DFT results

| Formula | Symmetry | Case | Method | Result |
|---|---|---|---|---|
| KZnScTe3 | #63 | - | DFT-r2SCAN | lattice contribution to the thermal conductivity at room temperature, maximized over direction (Boltzmann equation, r2SCAN functional) 2.25 W/m·K |
| SiAsN3 | P21 | - | DFT-r2SCAN | mean atomic volume 12 Å^3/atom |
| SmB3O6 | #15 | - | DFT-HSE06 | volumetric mass density 4.65 g/cm3; signed distance to the hull of all other phases (positive above) 27 meV/atom |
| ZnInAlO4 | #63 | - | an independent-particle absorption spectrum (r2SCAN, shifted to HSE06's gap) | calculated absorption onset relative to the band gap 0.48 eV; 589 nm birefringence 0.028; real refractive index (589 nm) 1.87 |
| HfV2O6 | #136 | - | r2SCAN+U | volumetric mass density 6.49 g/cm3; signed distance to the hull of all other phases (positive above) 47 meV/atom |
| TiW7 | #166 | spin-orbit: if heavy | the Boltzmann equation for a metal (r2SCAN, scaled by Ziman's formula, with PBEsol's spin-orbit correction) | ρ_ph(77 K) from Ziman's formula (r2SCAN, with any SOC correction) 0.82 micro-ohm cm |
| Cd2ZnTe2Se | #156 | - | r2SCAN+rVV10 | formation energy per atom -0.6 eV per atom |
| Zr2TaC | #166 | - | r2SCAN with the coupling to phonons | electronic heat capacity coefficient γ_el (r2SCAN functional) 15.42 mJ/(mol K²) |